Within r2SCAN+U, CuCrO2 (R-3m) is found to have a ρ of 5.60 g/cm3 and an energy relative to competing phases of -59 meV/atom. Within r2SCAN+U, NiBF6 (P1) is found to have a ρ of 2.84 g/cm3 and an energy relative to competing phases of 30 meV/atom. Within r2SCAN+U+rVV10, Y2BiNiO6 (P-1, No. 2) is found to have a ρ of 7.07 g/cm3, an energy relative to competing phases of 131 meV/atom and a total density of states (TDOS) at E_F of 0.07 per eV per atom. HfTi3O5 (Pm, No. 6) was studied in r2SCAN+U, where its ρ equals 6.77 g/cm3 and its energy relative to competing phases equals 136 meV/atom. Within r2SCAN+rVV10, NiSn2Te3 (Cm, No. 8) is found to have a ρ of 6.67 g/cm3, an energy relative to competing phases of 33 meV/atom, an energy of cohesion of 3.47 eV per atom and a total density of states (TDOS) at E_F of 0.32 per eV per atom. Mo3Os2SiC (Fd-3m, No. 227) was studied in DFT (PBEsol), where its ρ equals 12.90 g/cm3, its energy relative to competing phases equals 91 meV/atom and its total density of states (TDOS) at E_F equals 0.64 per eV per atom. ZrMo2O7 (P2_1/c, No. 14) was studied in r2SCAN+rVV10, where its ρ equals 5.53 g/cm3, its energy relative to competing phases equals 76 meV/atom, its energy of cohesion equals 6.35 eV per atom and its total density of states (TDOS) at E_F equals 0.09 per eV per atom. SnVO2 (P2_1/c, No. 14) was studied in r2SCAN+U+rVV10, where its ρ equals 5.58 g/cm3, its energy relative to competing phases equals 53 meV/atom and its total density of states (TDOS) at E_F equals 0.11 per eV per atom.